{"formula": "Sc6Pb5", "sg": "Ibam", "case": "r²SCAN meta-GGA geometry, axes labelled b, a, c from longest to shortest", "xc": "r2SCAN meta-GGA", "ballistic conductance per unit area across the (001) plane [×10¹⁵ S/m²]": 0.168, "ballistic conductance per unit area across the (100) plane [×10¹⁵ S/m²]": 0.172, "ballistic conductance per unit area across the (010) plane [×10¹⁵ S/m²]": 0.165, "ballistic conductance per unit area across the (110) plane [×10¹⁵ S/m²]": 0.177, "ballistic conductance per unit area across the (101) plane [×10¹⁵ S/m²]": 0.174, "ballistic conductance per unit area across the (011) plane [×10¹⁵ S/m²]": 0.174}
{"formula": "LaNi9Si2", "sg": "I41/amd", "case": "r2SCAN structure", "xc": "r2SCAN meta-GGA", "ballistic conductance per unit area across the (001) plane [×10¹⁵ S/m²]": 0.526, "ballistic conductance per unit area across the (100) plane [×10¹⁵ S/m²]": 0.289, "ballistic conductance per unit area across the (110) plane [×10¹⁵ S/m²]": 0.308, "ballistic conductance per unit area across the (101) plane [×10¹⁵ S/m²]": 0.475, "ballistic conductance per unit area across the (111) plane [×10¹⁵ S/m²]": 0.447}
{"formula": "Ni2Si (dinickel silicide)", "sg": "Pnma", "xc": "TASK", "remark": "not checked against measurements", "ballistic conductance per unit area across the (111) plane [×10¹⁵ S/m²]": 0.674, "orientation-averaged ballistic conductance per unit area [×10¹⁵ S/m²]": 0.662}
{"formula": "LaPdSn2", "sg": "Cmcm", "case": "structure optimized with r2SCAN, axes chosen so that b > c > a", "xc": "HSE06 hybrid DFT", "ballistic conductance per unit area across the (111) plane [×10¹⁵ S/m²]": 0.420}
{"formula": "W3CoB3", "sg": "Cmcm", "case": "r2SCAN-relaxed structure, a < b < c", "xc": "HSE06 hybrid DFT", "ballistic conductance per unit area across the (111) plane [×10¹⁵ S/m²]": 0.371}
{"formula": "CaNi2P2", "sg": "I4/mmm", "case": "r2SCAN-optimized geometry", "xc": "LAK", "ballistic conductance per unit area across the (001) plane [×10¹⁵ S/m²]": 0.660, "ballistic conductance per unit area across the (100) plane [×10¹⁵ S/m²]": 0.575, "ballistic conductance per unit area across the (110) plane [×10¹⁵ S/m²]": 0.570, "ballistic conductance per unit area across the (101) plane [×10¹⁵ S/m²]": 0.594, "ballistic conductance per unit area across the (111) plane [×10¹⁵ S/m²]": 0.574}
{"formula": "CaIrIn4", "sg": "Pmma", "case": "crystal structure from r²SCAN, cell edges b, c, a in order of increasing length", "xc": "r2SCAN meta-GGA", "ballistic conductance per unit area across the (111) plane [×10¹⁵ S/m²]": 0.283}
{"formula": "CrB-type niobium monoboride", "case": "r²SCAN meta-GGA geometry, axes labelled b, a, c from longest to shortest", "xc": "LAK", "ballistic conductance per unit area across the (111) plane [×10¹⁵ S/m²]": 0.502}
{"formula": "CaCd2", "sg": "Imma", "case": "r2SCAN-relaxed structure, a < b < c", "xc": "r2SCAN meta-GGA", "ballistic conductance per unit area across the (001) plane [×10¹⁵ S/m²]": 0.498, "ballistic conductance per unit area across the (100) plane [×10¹⁵ S/m²]": 0.476, "ballistic conductance per unit area across the (010) plane [×10¹⁵ S/m²]": 0.516, "ballistic conductance per unit area across the (110) plane [×10¹⁵ S/m²]": 0.496, "ballistic conductance per unit area across the (101) plane [×10¹⁵ S/m²]": 0.499, "ballistic conductance per unit area across the (011) plane [×10¹⁵ S/m²]": 0.518}
{"formula": "D022 Al3Ta", "sg": "I4/mmm", "case": "D022 structure", "xc": "r2SCAN meta-GGA", "remark": "not checked against measurements", "ballistic conductance per unit area across the (001) plane [×10¹⁵ S/m²]": 0.134, "ballistic conductance per unit area across the (100) plane [×10¹⁵ S/m²]": 0.118, "ballistic conductance per unit area across the (110) plane [×10¹⁵ S/m²]": 0.115, "ballistic conductance per unit area across the (101) plane [×10¹⁵ S/m²]": 0.126, "ballistic conductance per unit area across the (111) plane [×10¹⁵ S/m²]": 0.120, "orientation-averaged ballistic conductance per unit area [×10¹⁵ S/m²]": 0.128}
{"formula": "TiP-type zirconium monoarsenide", "case": "r2SCAN-optimized geometry", "xc": "r2SCAN meta-GGA", "ballistic conductance per unit area across the (0001) plane [×10¹⁵ S/m²]": 0.219, "ballistic conductance per unit area across the (10-10) plane [×10¹⁵ S/m²]": 0.300, "ballistic conductance per unit area across the (11-20) plane [×10¹⁵ S/m²]": 0.306, "ballistic conductance per unit area across the (10-11) plane [×10¹⁵ S/m²]": 0.296}
{"formula": "YRh2", "sg": "Fd-3m", "case": "r2SCAN structure", "xc": "r2SCAN with spin–orbit coupling", "ballistic conductance per unit area across the (001) plane [×10¹⁵ S/m²]": 0.451, "ballistic conductance per unit area across the (110) plane [×10¹⁵ S/m²]": 0.444, "ballistic conductance per unit area across the (111) plane [×10¹⁵ S/m²]": 0.434}